{"compound": "amorphous SiO2 with a monoclinic HfO2(001) overlayer", "system": "O vacancy with added 2 H (charge +4; 0.5 Å into the amorphous SiO2 from the interface; nearest its centre are H at 0.9 Å, O at 1.5 Å and O at 2.1 Å) in a stack", "method": "PBEsol on HSE06 geometries", "remark": "atoms' shifts narrowly missed their lab check; one small model of the interface; atoms move off their sites; the passivant doesn't stay bonded at the defect", "Si 2p ΔBE due to the defect (initial state, single atom, r = 3.5 Å from the defect centre) [eV]": 1.71, "O 1s ΔBE due to the defect (initial state, single atom, r = 4.0 Å from the defect centre) [eV]": 1.63, "O 1s ΔBE due to the defect (initial state, single atom, r = 4.5 Å from the defect centre) [eV]": 1.36, "Si 2p ΔBE due to the defect (initial state, single atom, r = 4.6 Å from the defect centre) [eV]": 1.30, "O 1s ΔBE due to the defect (initial state, single atom, r = 4.7 Å from the defect centre) [eV]": 1.14, "O 1s ΔBE due to the defect (initial state, single atom, r = 4.9 Å from the defect centre) [eV]": 1.40}